r2SCAN run on scandium iridium palladium boride (ScIr2PdB) (P4/mmm) finished: mean Bader charge (Sc) = 1.74 e, mean Bader charge (Ir) = -0.75 e, mean Bader charge (Pd) = -0.33 e, mean Bader charge (B) = 0.08 e
r2SCAN run on Rh9Ir2Cu intermetallic (P4/mmm) finished: mean Bader charge (Rh) = 0.01 e, mean Bader charge (Ir) = -0.14 e, mean Bader charge (Cu) = 0.23 e
r2SCAN run on YRh2Ir intermetallic (R-3m) finished: mean Bader charge (Y) = 1.76 e, mean Bader charge (Rh) = -0.52 e, mean Bader charge (Ir) = -0.73 e
r2SCAN run on barium titanium niobium oxide (Ba2Ti3Nb4O18) (P21/c) finished: mean Bader charge (Ba) = 1.69 e, mean Bader charge (Ti) = 2.35 e, mean Bader charge (Nb) = 2.85 e, mean Bader charge (O) = -1.21 e